Calculated properties

1. gas-phase dissociative electron attachment e⁻ + La(NEtMe)2(OH) → La(NEtMe)(OH)⁻ + NEtMe: PBE0-D3(BJ)//ωB97X-D3(BJ) (remark: not checked against measurements) 0 K thermochemical threshold energy 2.69 eV
2. gas-phase ion-pair formation e⁻ + GaMe2(OAc) → GaMe(OAc)⁺ + CH3⁻ + e⁻: CCSD(T)//ωB97X-D3(BJ) (remark: not checked against measurements) 0 K thermochemical threshold energy 9.68 eV
3. the gas-phase dissociative electron attachment e⁻ + Sb(tBu)Cl2 → SbCl2⁻ + tBu: CCSD(T)//ωB97X-D3(BJ) (remark: not checked against measurements; a ground state's spin is unsure) 0 K thermochemical threshold energy 0.43 eV
4. gas-phase ion-pair formation e⁻ + TiCl(NMe2) → TiCl⁻ + NMe2⁺ (rearranged) + e⁻: B2GP-PLYP-D3(BJ)//ωB97X-D3(BJ) (remark: not checked against measurements) 0 K thermochemical threshold energy 8.23 eV
5. gas-phase dissociative ionization e⁻ + PtCl2(tmeda) → PtCl(tmeda)⁺ + Cl + 2 e⁻, tmeda: tetramethylethylenediamine: ωB97M-V//ωB97X-D3(BJ) (remark: not checked against measurements) 0 K thermochemical threshold energy 9.97 eV
6. gas-phase ion-pair formation e⁻ + CrCp(OH) → CrCp⁺ + OH⁻ + e⁻: r²SCAN-D4//ωB97X-D3(BJ) (remark: not checked against measurements) 0 K thermochemical threshold energy 9.16 eV
7. the gas-phase dissociative electron attachment e⁻ + Zr(NHMe)(NMe2)3 → Zr(NMe2)3 + NHMe⁻: ωB97M-V//ωB97X-D3(BJ) (remark: not checked against measurements) 0 K thermochemical threshold energy 3.61 eV
8. the gas-phase dissociative ionization e⁻ + AsH(NEt2)2 → AsH(NEt2)⁺ + NEt2 + 2 e⁻: PBE0-D3(BJ)//ωB97X-D3(BJ) (remark: not checked against measurements) 0 K thermochemical threshold energy 8.71 eV
9. gas-phase dissociative electron attachment e⁻ + SeMe(tBu) → Se(tBu)⁻ + CH3: CCSD(T)//ωB97X-D3(BJ) (remark: not checked against measurements) 0 K thermochemical threshold energy 0.71 eV
10. gas-phase dissociative ionization of BCl2[N(SiMe3)2] by electron impact into BCl2⁺, neutral N(SiMe3)2 and 2 electrons, hmds: bis(trimethylsilyl)amido: ωB97M-V//ωB97X-D3(BJ) (remark: not checked against measurements) 0 K thermochemical threshold energy 12.93 eV
11. gas-phase dissociative electron attachment e⁻ + TeMe(NiPr2) → TeMe + NiPr2⁻: ωB97M-V//ωB97X-D3(BJ) (remark: not checked against measurements) 0 K thermochemical threshold energy 0.92 eV
12. gas-phase dissociative ionization e⁻ + MgCp(SiH3) → MgCp⁺ + SiH3 + 2 e⁻: ωB97M-V//ωB97X-D3(BJ) (remark: not checked against measurements) 0 K thermochemical threshold energy 9.17 eV
13. dissociative electron attachment to gas-phase WF5(NH2) yielding F⁻ and WF4(NH2): CCSD(T)//ωB97X-D3(BJ) (remark: not checked against measurements) 0 K thermochemical threshold energy 1.03 eV
14. gas-phase dissociative ionization e⁻ + NbCl4(NHtBu) → NbCl4⁺ + NHtBu + 2 e⁻: ωB97M-V//ωB97X-D3(BJ) (remark: not checked against measurements) 0 K thermochemical threshold energy 10.48 eV
15. gas-phase dissociative electron attachment e⁻ + SbCl2(OSiMe3) → SbCl(OSiMe3)⁻ + Cl: PBE0-D3(BJ)//ωB97X-D3(BJ) (remark: not checked against measurements) 0 K thermochemical threshold energy 2.07 eV
16. gas-phase dissociative ionization e⁻ + Ni(vtms)(CO)3 → Ni(CO)3 + SiMe3(vinyl)⁺ + 2 e⁻, vtms: vinyltrimethylsilane: ωB97M-V//ωB97X-D3(BJ) (remark: not checked against measurements; the double hybrid and the other functionals disagree) 0 K thermochemical threshold energy 9.84 eV